Calculated properties

regular Al-O bond near the a-Al<sub>2</sub>O<sub>3</sub>/a-InGaZnO<sub>4</sub> interface, 0.3 Å into the amorphous InGaZnO4 from interface 1, total charge 0, reaction: among the atoms of Al-O + HF, a step that breaks In-O, In-O, In-O, In-O, In-O, O-Al and O-H and forms In-F, In-O, In-O, In-O, In-O, O-Al and O-H by r2SCAN (remark: one path at one site in one model; may include a change elsewhere in the stack; not checked against measurements) => E<sub>FS</sub> − E<sub>IS</sub> 0.23 eV
amorphous InGaZnO<sub>4</sub> (a-InGaZnO<sub>4</sub>), O atom (neighbours Ga at 1.91 Å (which has 4 O), Zn at 1.93 Å (4 O), Zn at 2.13 Å (4 O), In at 2.18 Å (3 O); 2.52 Å from the defect) at an O vacancy (charge 0; the missing O was bonded to 3 In and 1 Zn; nearest metals In at 1.3 Å, In at 2.1 Å, Zn at 2.2 Å, In at 2.9 Å and Ga at 3.0 Å) by HSE06 on r2SCAN geometries (remark: such values missed their lab check; a learned potential made the glass) => ¹⁷O C_Q 2.18 MHz, η (EFG) 0.67